InRh$_2$Ba(11$\bar{2}$0) surface (space group R$\bar{3}$m), 11.5 Å slab by optB86b-vdW (remark: doubtful: it includes the strain energy of another functional's geometry) → surface formation energy 1.09 J m⁻²
Pb$_3$S$_2$Br$_2$(110) surface (space group C2/m), 8.0 Å slab by PBEsol → computed band gap E$_g$ 1.99 eV
Cd2In3AlO8 (space group R-3m), Ge substituting for In, 1 in 6 by r2SCAN → substitution energy 0.90 eV
Pd$_5$ZrSc$_4$(110) surface (space group P4/mmm), 4.6 Å slab by r2SCAN → computed band gap E$_g$ 0.00 eV